First-principles data

Within PET-MAD-S 1.6 (machine-learned potential), BaLa$_{2}$Se$_{3}$ (P$\bar{3}$m1, trigonal) is found to have a C$_{44}$ of 44.50 GPa, a Poisson's ratio (Voigt–Reuss–Hill average) of 0.289, a polycrystalline P-wave velocity of 4.171 km/s, a speed of sound (shear waves, polycrystal) of 2.273 km/s and a θ$_{D}$ from the mean sound velocity of 241.3 K.
Within r²SCAN, La3Pd4Ga4 (Immm) is found to have a density of electronic states g(E) within roughly 0.4 eV on either side of the Fermi level of 0.717 states/eV per atom, a G$_{Hill}$ of 15.11 GPa, a modulus of elasticity (Hill average) of 42.75 GPa, a Poisson's ratio (Voigt–Reuss–Hill average) of 0.415, a polycrystalline P-wave velocity of 3.632 km/s and a speed of sound (shear waves, polycrystal) of 1.387 km/s.